We ran r2SCAN+rVV10 on Gd2NBr2 [P3m1, trigonal] and found that its formation energy is -1.94 eV per atom.